(101)-oriented α-cristobalite SiO₂ with a single-silanol surface concentration of 4.9 × 10¹⁴ cm⁻², O atom (in C9H17N2O3Ti; bonded to O and C; accepting an H bond from O) of the adsorbed product of the step O-Ti(C5H5)(NMe2)2* + O3 → O-Ti(NMe2)2(C5H5O3)* (earlier: TiCp(NMe2)3 binds at O-H and loses NMe2 as HNMe2), surface coverage 0.61 nm⁻²
functional: r2SCAN ΔSCF on r2SCAN+rVV10 geometries
remark: its lab check passed, but had no case like this; the product may have lower forms
initial-state part of the O 1s shift (relative to the substrate's own line): 2.27 eV